Simulation summary

Nd2Ti2O5S2 (#139) by HSE06 -> thermoelectric power of the undoped crystal at 900 K with density-of-states scattering -57 μV K⁻¹
Pb9TiO11 (#75) by r2SCAN + spin-orbit coupling -> thermoelectric power of the undoped crystal at 900 K with density-of-states scattering -1050 μV K⁻¹
Sb4S3 (#166) by r2SCAN + spin-orbit coupling (remark: The undoped crystal's own electrons and holes change the coefficient by 10 μV/K or more up to 10²⁰ per cm³ at 300 K, up to 10²¹ at 600 K and up to 10²¹ at 900 K, and the second set's often at heavier doping and lower temperature too. Those values, of which some even have their sign reversed, hang on the overlap, and on giving electrons and holes the same relaxation time. r2SCAN can close a real gap. HSE06 gives these bands no gap) -> thermoelectric power of the undoped crystal at 600 K with density-of-states scattering 16 μV K⁻¹, thermoelectric power of the undoped crystal at 900 K with density-of-states scattering 16 μV K⁻¹
SiAs4Te7 (P-3m1) by HSE06 + spin-orbit coupling -> thermoelectric power of the undoped crystal at 600 K with density-of-states scattering -138 μV K⁻¹, thermoelectric power of the undoped crystal at 900 K with density-of-states scattering -97 μV K⁻¹
Nb2PdSe2S4 (#12) by r2SCAN + spin-orbit coupling (remark: The undoped crystal's own electrons and holes change the coefficient by 10 μV/K or more up to 10²¹ per cm³ at 300 K, up to 10²¹ at 600 K and up to 10²¹ at 900 K, and the second set's often at heavier doping and lower temperature too. Those values, of which some even have their sign reversed, hang on the overlap, and on giving electrons and holes the same relaxation time. r2SCAN can close a real gap) -> thermoelectric power of the undoped crystal at 600 K with density-of-states scattering -5 μV K⁻¹, thermoelectric power of the undoped crystal at 900 K with density-of-states scattering 8 μV K⁻¹
Sn3O4 (Pbam) by HSE06 + spin-orbit coupling -> thermoelectric power of the undoped crystal at 900 K with density-of-states scattering -72 μV K⁻¹
Zn2Sn2Sb3P (C2) by r2SCAN + spin-orbit coupling (remark: The undoped crystal's own electrons and holes change the coefficient by 10 μV/K or more up to 10¹⁹ per cm³ at 600 K and up to 10¹⁹ at 900 K, and the second set's often at heavier doping and lower temperature too. Those values, of which some even have their sign reversed, hang on the gap, and on giving electrons and holes the same relaxation time. r2SCAN usually makes a gap too narrow. HSE06 gives these bands a gap of 0.55 eV) -> thermoelectric power of the undoped crystal at 300 K with density-of-states scattering -194 μV K⁻¹
CuC2NH2Br (P-1) by HSE06 + spin-orbit coupling -> thermoelectric power of the undoped crystal at 900 K with density-of-states scattering 581 μV K⁻¹
Nb2FePtSn2 (#122) by HSE06 + spin-orbit coupling -> thermoelectric power of the undoped crystal at 600 K with density-of-states scattering -873 μV K⁻¹, thermoelectric power of the undoped crystal at 900 K with density-of-states scattering -565 μV K⁻¹
C8H7CuO2S (Pc) by r2SCAN + spin-orbit coupling -> thermoelectric power of the undoped crystal at 600 K with density-of-states scattering 525 μV K⁻¹, thermoelectric power of the undoped crystal at 900 K with density-of-states scattering 558 μV K⁻¹
ordered W0.75Mo0.25Se2 (#187) by HSE06 + spin-orbit coupling -> thermoelectric power of the undoped crystal at 600 K with density-of-states scattering 103 μV K⁻¹
La2ZrS5 (#62) by r2SCAN + spin-orbit coupling -> thermoelectric power of the undoped crystal at 600 K with density-of-states scattering 308 μV K⁻¹